According to LDA, an α-In2Se3-type monolayer of Al2Se2Te (Se-Al-Se-Al-Te from the bottom) (the polar form is the one with its fourfold metal below, in the reversed form with its fourfold metal above, on the polar form's lattice) (remark: not checked against measurements) has an electrostatic potential jump across the slab, top minus bottom vacuum of 1.831 V.

At the rev-vdW-DF2 level, a vertical heterostructure of one PtS2 monolayer on one polar α-In2Se3-type Al2Te3 monolayer ((2×2)/(√3×√3)R30° supercell, polar layer strained to match, polarization pointing away from PtS2 on its octahedral side) (remark: not checked against measurements) shows an electrostatic potential jump across the slab, top minus bottom vacuum of -1.486 V.

At the optB86b-vdW level, a vertical heterostructure of one PtSe2 monolayer on one polar α-In2Se3-type Al2Se3 monolayer (1×1-on-1×1 interface, polar layer strained to the common lattice, its dipole oriented away from the PtSe2 adjoining its hexacoordinate side) (remark: not checked against measurements) shows an electrostatic potential jump across the slab, top minus bottom vacuum of -1.958 V.